* MoS₂ (moly disulfide), recoil event initiated on the molybdenum sublattice, 2H stacking, PKA with 6 bonded S, 150-atom cell, 0 K, lattice from r2SCAN+rVV10, launched along [-1 0.52 0.48 0.11] (36° from a bonded neighbour), path 0.9 Å from the Mo atom 3.0 Å in front: r2SCAN molecular dynamics (remark: not checked against measurements; run without spin, though a magnetic state lies lower) energy stored in the relaxed damage (after a recoil of 32.6 eV) 8.67 eV
* SiC (carborundum) (P6₃mc, no. 186), recoil event initiated on the silicon sublattice, 4H polytype, PKA on one of the polytype's inequivalent sites, bonded to 4 C, 192-atom supercell at 0 K, recoil about 3° from [112̄0] and 37° from a bond to a neighbour, impact parameter 0.2 Å with the Si atom 3.1 Å ahead, single trajectory at 56.3 eV recoil energy: RPBE on r2SCAN geometries (remark: not checked against measurements) energy stored in the relaxed damage 11.05 eV
* InGaAs₂, recoil event initiated on the gallium sublattice, CuAu-ordered zinc blende, PKA bonded to 4 As, 144-atom supercell, 0 K, recoil along [-0.61 -1 0.69], 12° from the nearest bond direction, impact parameter 0.5 Å to the As atom 2.4 Å ahead, single trajectory at E_PKA = 15.7 eV: HSE06 on r2SCAN geometries (remark: not checked against measurements) energy stored in the relaxed damage 5.44 eV